HSE06 gives Sn3S2Se4 (#164) (ordered P-3m1 structure with 17% unlike-atom pairs) (remark: doubtful: it includes the strain energy of another functional's geometry) an energy per atom referenced to the P3m1 atomic arrangement of -1.655 meV/atom.
TPSS gives HfTaMoC3 (#164) (ordered P-3m1 structure with 0% unlike-atom pairs) (remark: doubtful: it includes the strain energy of another functional's geometry) an energy per atom referenced to the P3m1 atomic arrangement of 14.34 meV/atom.
r²SCAN predicts that Mo2S3Se (P-6m2) (P-6m2 order with 20% unlike pairs) (remark: doubtful: it includes the strain energy of another functional's geometry) has an energy per atom referenced to the P3m1 atomic arrangement of 0.757 meV/atom.
optB88-vdW gives Zn2SeTe (#31) (remark: doubtful: it includes the strain energy of another functional's geometry) an energy per atom referenced to the P3m1 atomic arrangement of -6.554 meV/atom.
PBE+D3(BJ) predicts that Mo2SSe3 (#187) has an energy per atom referenced to the P3m1 atomic arrangement of 2.653 meV/atom.
PW91 predicts that MoSSe (#187) (ordered P-6m2 structure with 30% unlike-atom pairs) (remark: doubtful: it includes the strain energy of another functional's geometry) has an energy per atom referenced to the P3m1 atomic arrangement of 1.553 meV/atom.
PBE+D4 gives Ga4Te3Se (#164) (ordered P-3m1 structure with 17% unlike-atom pairs) (remark: doubtful: it includes the strain energy of another functional's geometry) an energy per atom referenced to the P3m1 atomic arrangement of 1.181 meV/atom.
LDA gives Zr2CN (#166) (remark: doubtful: it includes the strain energy of another functional's geometry) an energy per atom referenced to the P3m1 atomic arrangement of -13.36 meV/atom.
r2SCAN+rVV10 gives Ge2InSbTe5 (#164) (ordered P-3m1 structure with 0% unlike-atom pairs) (remark: doubtful: it includes the strain energy of another functional's geometry) an energy per atom referenced to the P3m1 atomic arrangement of -12.39 meV/atom.
LDA predicts that NaAgCl2 (#166) has an energy per atom referenced to the P3m1 atomic arrangement of 2.682 meV/atom.
optB88-vdW gives MgZnO2 (Cm) (remark: doubtful: it includes the strain energy of another functional's geometry) an energy per atom referenced to the P3m1 atomic arrangement of -0.528 meV/atom.